DFT-LDA run on GeSb2Se2Te2 [R3m, no. 160] (remark: doubtful: it includes the strain energy of another functional's geometry) finished: ΔEf = -0.03 eV/atom
DFT (PBEsol) run on RuIr (11-20) surface [R-3m, no. 166], 8.0 Å slab finished: average nearest-neighbour interatomic distance = 2.566 angstrom, slab thickness between the outermost nuclei = 6.476 angstrom, shortest nearest-neighbor distance = 2.536 angstrom
DFT-LDA run on Ga2SeS, neutral point defect V_Ga (next to 1 Ga and 3 S) in a sheet, 36-atom cell, chemical potentials of the pure elements (remark: doubtful: it includes the strain energy of another functional's geometry) finished: defect formation energy = 2.37 eV
DFT (PBE) run on Mg3Zn5Te8 [Cm, no. 8] finished: cell volume per atom = 31.4 Å^3/atom
r2SCAN meta-GGA run on antifluorite Na2O (111) surface, 19.2 Å slab (remark: doubtful: it includes the strain energy of another functional's geometry) finished: surface energy = 0.44 J/m²
MACE-MPA-0 (machine-learned potential) run on PdPt3S4 [Fmmm, no. 69] finished: bulk modulus B = 112 GPa
r2SCAN meta-GGA run on TiVO4 (010) surface [Pmn21, no. 31], 3.7 Å slab finished: ionisation energy = 5.15 eV
PET-OMat-S+D3(BJ) (machine-learned potential) run on HfPdSi (010) surface [Pnma, no. 62], 3.9 Å slab finished: surface energy = 2.43 J/m²